Calculated properties

Bi₆PbTe₁₀ (R3̄m, #166) was studied in r2SCAN+rVV10, where its energy offset between the first and second valence bands equals 0.01 eV.
GaSe2 (P-1) was studied in r2SCAN+rVV10, where its compression modulus equals 24 GPa.
CuKCs₄O₂S (P4/mmm, #123) was studied in r2SCAN+rVV10, where its conduction-band effective mass equals 0.72 m₀.
Within r2SCAN, InZnCuSc (F4̄3m, #216) is found to have a number of 5s electrons per indium atom in filled states of 1.3, a mean energy of the filled indium 5s states measured from the Fermi level of -6.94 eV, a number of 5p electrons per indium atom in filled states of 3.1 and a mean energy of the filled indium 5p states measured from the Fermi level of -3.48 eV.
Within r2SCAN, TiRuPtGa (I-4m2) is found to have a first-neighbor distance r(Ru–Ga) of 2.67 Å, a first-neighbor distance r(Ti–Pt) of 2.67 Å and a first-neighbor distance r(Ti–Ru) of 2.67 Å.
Zn₂RuLa (C2/c, #15) was studied in r2SCAN, where its interband contribution to ε_2 at 0.5 eV equals 30, its interband contribution to ε_2 at 0.75 eV equals 22, its interband contribution to ε_2 at 1 eV equals 27, its interband contribution to ε_2 at 1.25 eV equals 38, its interband contribution to ε_2 at 1.5 eV equals 34 and its interband contribution to ε_2 at 2 eV equals 25.
Within r2SCAN, RhFeCaC₂ (I4̄m2, #119) is found to have a Ca 3d partial density of states at the Fermi level per eV per Ca atom of 0.14, a Fe 3d partial density of states at the Fermi level per eV per Fe atom of 0.60, a Rh 4d partial density of states at the Fermi level per eV per Rh atom of 0.20 and a C 2p partial density of states at the Fermi level per eV per C atom of 0.18.
Within r2SCAN, Pt₆TaTi (P4/mmm, #123) is found to have a minimum Pt–Pt interatomic distance of 2.79 Å, a first-neighbor distance r(Ta–Pt) of 2.79 Å and a first-neighbor distance r(Ti–Pt) of 2.79 Å.
CaZn5Al2 (Immm) was studied in r2SCAN, where its volume-normalised absorption cross-section of a small spherical particle in water over 400–700 nm equals 11 μm²/μm³ and its volume-normalised absorption cross-section of a small spherical particle in water over 700–1350 nm equals 4.4 μm²/μm³.
Within r2SCAN with spin–orbit coupling, LiBi3O4I2 (Amm2) is found to have a SOC-induced valence-band spin splitting of 8 meV, a magnitude of the conduction-band spin splitting of 240 meV and a SOC-induced spin-splitting parameter α (conduction band) of 1.8 eV Å.
Within r2SCAN, TmNdLi₂Se₄ (P2/m, #10) is found to have an average volume per atom of 23.7 Å^3/atom.
Within r2SCAN, Zr3Pd4Bi4 (I-42m) is found to have a stiffness coefficient c11 of 142 GPa, a stiffness coefficient c12 of 80.4 GPa, a stiffness coefficient c13 of 78.1 GPa, a stiffness coefficient c33 of 141 GPa, a stiffness coefficient c44 of 42.6 GPa and a stiffness coefficient c66 of 49.0 GPa.